Q: What does PBEsol give for Fe3Al2Ge (P63/mmc)?
A: The softest optical mode frequency at q = 0 (negative if unstable) is 113.6 1/cm.

Task: estimate the PET-MAD-S 1.6 (machine-learned potential) result for C2Nb2Ti (C2/c).
Answer: softest optical mode frequency at q = 0 (negative if unstable) -81.93 1/cm

Q: What does PBEsol give for AuNiPdSn2 (P3m1)?
A: The softest optical mode frequency at q = 0 (negative if unstable) is 60.91 1/cm.

Q: What does PBEsol give for As2Co2Zr (P4/nmm)?
A: The softest optical mode frequency at q = 0 (negative if unstable) is 85.25 1/cm.

Q: What does PET-OMat-S (machine-learned potential) give for As2Nb3P2Ta (Cm)?
A: The softest optical mode frequency at q = 0 (negative if unstable) is 121.2 1/cm.

Task: estimate the PET-OMat-S+D3(BJ) (machine-learned potential) result for GaIn2Se2Te (Cm).
Answer: softest optical mode frequency at q = 0 (negative if unstable) 36.16 1/cm

Q: What does rVV10 give for ordered Hf0.2Zr0.8Se2 (C2/m)?
A: The softest optical mode frequency at q = 0 (negative if unstable) is 34.24 1/cm.

Q: What does SevenNet-l3i5 (machine-learned potential) give for AgCuLaY (P4mm)?
A: The softest optical mode frequency at q = 0 (negative if unstable) is 47.56 1/cm.

Task: estimate the PET-OMat-S (machine-learned potential) result for Mg2Sc2MnS6 (C2/m).
Answer: softest optical mode frequency at q = 0 (negative if unstable) 80.43 1/cm

Task: estimate the PET-OMat-S (machine-learned potential) result for AuCu2Sn3 (R-3).
Answer: softest optical mode frequency at q = 0 (negative if unstable) 56.92 1/cm

Q: What does PBEsol give for Al2LaPdPt (P4/nmm)?
A: The softest optical mode frequency at q = 0 (negative if unstable) is 59.07 1/cm.

Task: estimate the MEAM (force field) result for Ni4Pt3 (R-3m).
Answer: softest optical mode frequency at q = 0 (negative if unstable) 43.27 1/cm